Calculated properties

We ran r2SCAN ΔSCF on r2SCAN+rVV10 geometries on a surface O atom (bonded to Ga and In; accepting an H bond from N; 0.4 Å below the adsorbate-free surface's top heavy atom) beside reacted SiH2(NEt2)2 (turned into C8H23N2Si (with H from the slab, on Ga and O)) on amorphous InGaZnO4 with 6.9 OH groups/nm² (adsorbed at a surface density of 0.43 × 10¹⁴ per cm²) (remark: its lab check passed, but had no case like this; one small patch, and a learned potential made the glass; the surface is metastable, as it has a lower form; other products may be lower) and found that its O 1s core-level binding energy (CLBE, from the surface's pre-adsorption vacuum level, aligned to one measured peak) is 534.12 eV, its ΔBE(O 1s) vs. the substrate peak is -0.43 eV, its initial-state component of the O 1s binding energy shift with respect to the substrate line is -0.65 eV and its screening component of the substrate-referenced oxygen 1s binding-energy shift is 0.22 eV.
We ran harmonic transition-state theory on optB88-vdW//rev-vdW-DF2 on the reaction Ru(chd)(CO)3* → Ru(cyclo[CH2CHCHCHCHCH])(CO)3* + H* on Al-terminated RuAl(100) precovered with 1.9 CH3CH(CH2)CH3 per nm² (1.61 nm² cell, chd: 1,3-cyclohexadiene) (remark: the same calculation in rev-vdW-DF2 missed its lab check on clean surfaces' barriers; any barrier to entering the layer is left out; may be too fast, as any rise to the separated fragments isn't counted) and found that its log₁₀ of the reaction probability per gas-surface collision at 300 °C, without blocking by the layer is -0.5.
We ran HSE06 on r2SCAN geometries on V substituting for Si at the Si core of an intrinsic (vacancy-type) Frank partial in SiC (space group P6_3mc, #186) (4H polytype, b = 1/4[0001], u = ⟨11-20⟩, stacking-fault plane (0001), lowest-energy core model found, linear defect density 1 per 12.3 Å) (remark: the same calculation in r2SCAN missed its lab check in Si) and found that its Eb to the dislocation (q = 0, Eb > 0 attractive) is 1.18 eV, its Eb to the dislocation (q = +1, Eb > 0 attractive) is 1.12 eV and its Eb to the dislocation (q = -1, Eb > 0 attractive) is 1.30 eV.
We ran r2SCAN+rVV10 on the HfSSe-on-ZrS2 bilayer, with the HfSSe layer ordered S-Hf-Se upward, going from AbC AbC to AbC BcA stacking by sliding (anion positions in capital letters, lowest plane first, strained to remove the lattice mismatch) (remark: not checked against measurements) and found that its lattice constant a is 3.682 angstrom, its in-plane biaxial strain of the ZrS2 layer is 0.14 %, its in-plane biaxial strain of the HfSSe (S-Hf-Se, bottom to top) layer is -0.14 %, its magnitude of the electrostatic potential step across a lone HfSSe layer on this lattice is 0.052 V, its change in the electrostatic potential step (top vacuum minus bottom vacuum) is -17.9 mV and its switchable 2D polarization (half the absolute change in out-of-plane dipole moment per unit area) is 0.079 pC/m.
When one impact of a neutral 25 eV Ar atom on bare α-Al2O3(0001) (incident along the normal, aimed at a point 0.1 Å from the highest Al atom, on a line that passes 0.10 Å from Al at the top and 1.61 Å from O 0.1 Å below the top, slab at 0 K, at the moment of the greatest force on the projectile) is calculated with r2SCAN (remark: not checked against measurements; one trajectory, not a mean), the P.E. w.r.t. the resting slab and a non-interacting projectile is 12.54 eV.
We ran r2SCAN molecular dynamics on the recoil ejection of N from the surface of initially clean Ru(0001) surface with N at a coverage of 1.3 × 10¹⁴ cm⁻² (0.76 nm² slab at 0 K, outermost N launched along the outward normal, 3 bonds to substrate Ru) (remark: not checked against measurements) and found that its outward kinetic energy of escaped nitrogen (estimated, 6.583 eV recoil) is 0.16 eV and its outward kinetic energy of escaped nitrogen (estimated, 9.029 eV recoil) is 2.69 eV.
When a Zn atom (neighbours O at 1.89, 1.96, 1.96 and 1.99 Å; nearest metal Ga at 2.83 Å) in amorphous Ga-Zn-O with Ga:Zn = 2:1 (quenched sample no. 6, free of defects) is calculated with r2SCAN (remark: not checked against measurements; a learned potential made the glass), the Zn 1s binding energy shift in the initial-state approximation, relative to the Zn mean in the pristine film is -0.14 eV.
When a C atom (bonded to H, 2 C and Ru, and to W of the surface; one of 2 alike) of intact adsorbed RuCp2 on clean (110) surface of tungsten (adsorbed at a surface density of 0.88 × 10¹⁴ per cm²) is calculated with PBEsol ΔSCF on r2SCAN+rVV10 geometries (remark: its lab check passed, but had no case like this; partly dissociated, with a bond stretched by over 18%), the C 1s binding energy (referenced to the Fermi level, calibrated to one measured line) is 284.48 eV.
When Li on C's site in C (space group Fd-3m) (net spin 1 μB at charge -2 and 0 μB at charge -3) is calculated with HSE06 (remark: an unsure charge correction), the mass-weighted atomic displacement between the relaxed -2 and -3 charge states is 0.57 amu^½ Å and the maximum ionic displacement between the -2 and -3 charge states is 0.15 angstrom.
When gaseous RuHCl2 (name: dichlorohydridoruthenium) is calculated with G0W0@ωB97X-D3(BJ)//ωB97X-D3(BJ) (remark: not checked against measurements), the IE of occupied level 7, numbered from the top with degenerate levels merged is 12.3 eV, the IE of occupied level 8, numbered from the top with degenerate levels merged is 12.5 eV, the IE of occupied level 9, numbered from the top with degenerate levels merged is 13.2 eV, the IE of occupied level 10, numbered from the top with degenerate levels merged is 14.0 eV, the IE of occupied level 11, numbered from the top with degenerate levels merged is 14.3 eV and the IE of occupied level 12, numbered from the top with degenerate levels merged is 15.0 eV.
We ran r2SCAN on HSE06 geometries on the (Al(Si) + Li(i)) complex in alpha-quartz SiO2 (charge -1, spin 1/2, about C1 symmetry, nucleus: Si with 4 O at 1.65 to 1.73 Å, with the most spin) (remark: this charge is never the stable one; the isotropic part lacks core polarization) and found that its A_iso(²⁹Si) is -385 MHz and its ²⁹Si anisotropic HFCC A_aniso (A∥ = A_iso + 2A_aniso) is -22.9 MHz.
We ran HSE06 on substitutional Si on the C site near the SiO2/4H-SiC(1-100) interface (in 4H-SiC, 1.9 Å from interface 1, site coordinated by 4 Si) (remark: one site in one model; one charge is only metastable; this method missed its lab check) and found that its E_vert(+2 → +1) − EV in 4H-SiC is 0.01 eV, its reorganisation energy released in charge state +1 after vertical charge transition from +2 is 0.46 eV and its ΔQ between the relaxed geometries of charge states +2 and +1 is 1.1 amu^½ Å.
We ran PBEsol ΔSCF on r2SCAN+rVV10 geometries on an S atom (in C2H5S; bonded to C, and to 3 Y of the surface) of reacted EtSH (split into C2H5S (on Y) and H (on O)) on bixbyite Y2O3 exposing an adsorbate-free (111) plane (adsorbed at a surface density of 0.52 × 10¹⁴ per cm²) (remark: its lab check passed, but had no case like this; other products may be lower) and found that its S 2p3/2 core-level binding energy (CLBE, from the surface's pre-adsorption vacuum level, aligned to one measured peak) is 166.42 eV.
When the entrance-channel complex of the gas-phase RhCl(CO)2 + SiHCl3 → RhH(SiCl3)Cl(CO)2 oxidative addition (in the singlet electronic state) is calculated with r2SCAN-D4//ωB97X-D3(BJ) (remark: not checked against measurements), the enthalpy change from the free reactants at 298 K is -57.2 kJ mol⁻¹.
We ran ωB97M-V//ωB97X-D3(BJ) on the reactant complex of the gas-phase protolysis MoOCl3 + HN(CH3)2 → MoO(N(CH3)2)Cl2 + HCl (doublet) (remark: not checked against measurements) and found that its enthalpy change from the free reactants at 298 K is -152.9 kJ mol⁻¹.
We ran LAK ΔSCF on r2SCAN geometries on an Al atom (bonded to 6 O at 1.76 to 2.17 Å; bonded to the added O; 3.6 Å into the amorphous Al2O3 from the electrode's outer plane) at interstitial O (1.4 Å outside the electrode's outer plane) in a stack of amorphous Al2O3 between W(110) electrodes with 6.2 more O per nm² (remark: atoms' shifts narrowly missed their lab check; one small model of the interface; the stack has a lower, rebuilt form; the oxide's binding energies are probably too high) and found that its Al 2p BE (vs. EF, calibrated to one measured line) is 75.33 eV.
We ran optB88-vdW//rev-vdW-DF2 on CH3CH2OH* dissociation to CH3CH2O* + H* on CO/Mo(110) with 10.7 CO species/nm² (surface cell area 1.12 nm²) (remark: not checked against measurements) and found that its reaction energy E_rxn, non-interacting separate adsorbates is -1.00 eV.
When K(B) in c-BAs is calculated with DD-RSH-CAM (remark: not converged with the cell's size), the zero-phonon line for hole capture in charge state -1 is 0.93 eV.
We ran r2SCAN+rVV10 with HSE06 band edges on Ta(i) in α-Bi2Te3 (remark: a lower state may be missing; a charge may not be stable; such peaks were too low in GaN; this method missed its lab check on levels) and found that its peak emission energy Eem for electron capture at charge +4 (if radiative) is 0.49 eV.
When Ca on Sn's site in rutile SnO2 (space group P42/mnm) (net spin 2 μB at charge 0 and 1 μB at charge -1) is calculated with DD-r2SCAN (remark: the carrier changes its orbital on the way; such barriers missed their lab check, and real ones can be far lower), the activation barrier for capture of an electron at charge 0, Marcus model is 0.25 eV and the Marcus barrier for hole capture in charge state -1 is 0.01 eV.
We ran LAK on r2SCAN geometries on an In atom (bonded to 6 O; 2.70 Å from the defect) at an O vacancy holding one H (charge -1; as H on metal; the missing O was bonded to 1 In and 2 Ga; nearest metals Ga at 1.5 Å, In at 1.6 Å, Ga at 2.3 Å, Ga at 3.3 Å and In at 3.4 Å) in amorphous In-Ga-O with In:Ga = 1:2 (remark: such values missed their lab check, which had only other elements; a learned potential made the glass; metals trap two of the electrons, and in HSE06 such forms are almost never as stable as charge +1) and found that its ¹¹⁵In NQCC (C_Q) is -200 MHz.
We ran optB86b-vdW on r2SCAN geometries on In impurity in NbSi2 (space group P6_222, #180) (element-rich limits at μi = μi(pure element) or where a vacancy formation energy reaches zero, other compounds neglected) (remark: not checked against measurements) and found that its activation energy for interstitial diffusion at equilibrium under Nb-rich conditions, referenced to the most stable site is 5.59 eV and its activation energy for interstitial diffusion at equilibrium under Si-rich conditions, referenced to the most stable site is 4.79 eV.
We ran HSE06 on Si on Ga's site with added H near the interface of Al2O3 on Al0.25Ga0.75N(0001) (3.4 Å from the Al2O3/Ga-face Al0.25Ga0.75N(0001) interface (interface 1), on the Al0.25Ga0.75N side) (remark: one site in one model; the passivant doesn't stay bonded at the defect; this method missed its lab check) and found that its +2/0 trap level above the Al0.25Ga0.75N valence band edge is 2.63 eV.
When an O atom (bonded to 1 In and 3 Zn; 2.86 Å from the defect) at an O vacancy (charge 0; the missing O was bonded to 2 In and 2 Zn; nearest metals In at 1.7 Å, Zn at 1.7 Å, In at 2.4 Å, Zn at 2.7 Å and Zn at 3.1 Å) in amorphous phase of In-Ga-Zn-O with 5:1:6 cation stoichiometry is calculated with r2SCAN (remark: not checked against measurements; a learned potential made the glass; with the core hole its sign may differ), the O 1s binding energy shift in the initial-state approximation, relative to the O mean in the pristine film is 0.05 eV and the initial-state contribution to the O 1s binding energy shift, referenced to the same atom with no defect present is 0.12 eV.